First-principles data

We ran r²SCAN+rVV10, for the best-conducting or the mean polarisation on tetragonal NaLiIn₂ (P4/mmm, no. 123) and found that its energy of the lowest-lying plasmon mode for the most conducting or the mean polarization is 10.63 eV.

We ran r²SCAN, for the best-conducting or the mean polarisation on rhombohedral Li₂ZnGa₂ (R3̄m, no. 166) and found that its energy of the lowest-lying plasmon mode for the most conducting or the mean polarization is 13.16 eV.

We ran r²SCAN, for the best-conducting or the mean polarisation on NaPt3B (P6/mmm) and found that its energy of the lowest-lying plasmon mode for the most conducting or the mean polarization is 16.75 eV.

We ran r²SCAN, for the best-conducting or the mean polarisation on hexagonal ThAl₂ (P6₃/mmc, no. 194) and found that its energy of the lowest-lying plasmon mode for the most conducting or the mean polarization is 14.59 eV.

We ran r²SCAN, for the best-conducting or the mean polarisation on tetragonal Y₂Ni₂Ga₇Ge (I4mm, no. 107) and found that its energy of the lowest-lying plasmon mode for the most conducting or the mean polarization is 14.87 eV.

When cubic CaMgPd₂ (Fm3̄m, no. 225) (wavelength: 633, thickness: 10) is calculated with PBEsol, for the best-conducting or the mean polarisation (remark: above a zero of ε1 at 4.12 eV that is too damped to count), the energy of the lowest-lying plasmon mode for the most conducting or the mean polarization is 10.67 eV.

We ran r²SCAN, for the best-conducting or the mean polarisation on BaAu2As2 (I4/mmm) and found that its energy of the lowest-lying plasmon mode for the most conducting or the mean polarization is 12.64 eV.

When tetragonal Ca₄Pt₃ (P4/mmm, no. 123) is calculated with r²SCAN, for the best-conducting or the mean polarisation, the energy of the lowest-lying plasmon mode for the most conducting or the mean polarization is 10.31 eV.

When orthorhombic Li₂RhCu (Pmmm, no. 47) (wavelength: 633, thickness: 10) is calculated with r²SCAN, for the best-conducting or the mean polarisation, the energy of the lowest-lying plasmon mode for the most conducting or the mean polarization is 7.55 eV.

When orthorhombic KPtB (Cmce, no. 64) is calculated with r²SCAN, for the best-conducting or the mean polarisation (remark: above a zero of ε1 at 0.97 eV that is too damped to count), the energy of the lowest-lying plasmon mode for the most conducting or the mean polarization is 6.27 eV.

When δ-Pd₂Al₃ is calculated with r²SCAN, for the best-conducting or the mean polarisation, the energy of the lowest-lying plasmon mode for the most conducting or the mean polarization is 16.78 eV.

When tetragonal YCuAs₂ (P4/nmm, no. 129) is calculated with r²SCAN, for the best-conducting or the mean polarisation (remark: above a zero of ε1 at 2.27 eV that is too damped to count), the energy of the lowest-lying plasmon mode for the most conducting or the mean polarization is 16.96 eV.

We ran r²SCAN, for the best-conducting or the mean polarisation on SrMoO2N (Pmma) and found that its energy of the lowest-lying plasmon mode for the most conducting or the mean polarization is 2.08 eV.

When trigonal MgPd₂In₂ (P3̄m1, no. 164) is calculated with r²SCAN+rVV10, for the best-conducting or the mean polarisation (remark: above a zero of ε1 at 2.13 eV that is too damped to count), the energy of the lowest-lying plasmon mode for the most conducting or the mean polarization is 12.22 eV.

When cubic Li₂InBi (Fm3̄m, no. 225) is calculated with r²SCAN+rVV10, for the best-conducting or the mean polarisation, the energy of the lowest-lying plasmon mode for the most conducting or the mean polarization is 12.04 eV.

When K2Cu3S3 (P-62m) is calculated with r²SCAN+rVV10, for the best-conducting or the mean polarisation, the energy of the lowest-lying plasmon mode for the most conducting or the mean polarization is 1.80 eV.